{"formula": "RbBa₂P₅O₁₅", "sg": "Pc", "xc": "hybrid DFT (HSE06)", "calculated bandgap energy [eV]": 7.22}
{"formula": "CoPt₃Bi₈ (102̄)", "sg": "P2/m", "case": "spin-unpolarized", "xc": "r2SCAN+rVV10", "work function [eV]": 4.25}
{"formula": "Sc₂InSe", "sg": "P6₃/mmc", "xc": "r2SCAN with the coupling to phonons", "Sommerfeld constant from r2SCAN with any spin-orbit coupling correction included [mJ/(mol K²)]": 10.88}
{"formula": "YPdGa2", "sg": "Cmcm", "xc": "DFT (r2SCAN)", "bulk modulus K [GPa]": 107}
{"formula": "ordered Mg₂In₂.₅Al₀.₅", "sg": "P4/m", "xc": "DFT (r2SCAN)", "square root of the Fermi-surface average of v_F² [10⁵ m/s]": 11.84, "plasma frequency ω_p along a [eV]": 7.80, "Drude plasma frequency for E ∥ b [eV]": 7.80, "plasma frequency along the c axis [eV]": 7.80}
{"formula": "layered perovskite Ca₃Ti₂O₇", "case": "gap: G0W0, wavelength: 193, period: 100, width: 30, height: 150", "xc": "Meep, on r2SCAN with the gap of G0W0 from r2SCAN", "extinction ratio of the wire-grid polariser at a wavelength of 193 nm [dB]": 37.5, "transmission of the wire grid at 193 nm [%]": 25}
{"formula": "Rh2HfSi", "sg": "Fm-3m", "xc": "r2SCAN, for the best-conducting or the mean polarisation", "remark": "above a zero of ε1 at 0.95 eV that is too damped to count", "lowest plasmon energy ħω_p (highest-conductivity or averaged polarization) [eV]": 15.98}
{"formula": "SrCu₂O₂", "sg": "I4₁/amd", "xc": "hybrid DFT (HSE06)", "a-axis lattice thermal conductivity at 300 K (BTE, HSE06) [W m-1 K-1]": 2.20, "lattice thermal conductivity κ_b at 300 K from HSE06 BTE calculations [W m-1 K-1]": 2.20, "BTE-predicted c-direction phonon thermal conductivity κ_ph at 300 K in HSE06 [W m-1 K-1]": 2.44, "phonon MFP at 50% of cumulative κ_L at 300 K from the HSE06 Boltzmann transport equation [nm]": 10.9, "HSE06-BTE average κ_lat at 300 K with no isotope scattering [W m-1 K-1]": 2.29, "four-phonon scattering fraction for heat-carrying phonons at 300 K (BTE, HSE06) [%]": 20.5}
{"formula": "LaCrOTe2", "sg": "Pnma", "xc": "DFT (r2SCAN)", "calculated Kane energy parameter of the lowest vertical band-to-band transition [eV]": 0.00}
{"formula": "ordered Sc₀.₁₂₅Al₀.₈₇₅N", "sg": "Cm", "xc": "DFT (r2SCAN)", "volume per atom [Å3/atom]": 10.9}
{"formula": "ordered BeTe₀.₅Se₀.₅", "sg": "I4̄2d", "xc": "strained cells' levels (r2SCAN, without spin-orbit coupling)", "deformation potential E_def of the valence band [eV]": 1.9}
{"formula": "AgSb2As", "sg": "P4mm", "xc": "r2SCAN+rVV10", "total magnetic moment per atom [μ_B/atom]": 0.00}
{"formula": "La2NiTiO6", "sg": "P21/c", "xc": "DFT (PBEsol)", "PBEsol orientation-averaged coefficient of linear thermal expansion α at 300 K in the full quasiharmonic approximation [10⁻⁶/K]": 8.0, "fraction of the positive contribution to thermal expansion canceled by modes with negative Grüneisen parameters at 300 K (PBEsol) [%]": 0.00}
{"formula": "ordered Hf₀.₈Zr₀.₂N", "sg": "I4/m", "xc": "DFT (PBEsol)", "ρ_calc [g/cm^3]": 12.66, "energy relative to the most stable decomposition products [meV per atom]": 22, "DOS at E_F [per eV per atom]": 0.31}
{"formula": "BaS₂", "sg": "C2/c", "xc": "HSEsol", "calculated direct band gap [eV]": 2.66, "ρ_calc [g/cm^3]": 3.90, "energy relative to the most stable decomposition products [meV per atom]": -13, "measured": "density 3.84 g/cm³ (YbS2 type, single crystal, X-ray density, X-ray diffraction)"}
{"formula": "Tm3Sc2Al3O12", "sg": "Ia-3d", "xc": "DD-RSH-CAM", "remark": "4f levels left out", "calculated bandgap energy [eV]": 7.96}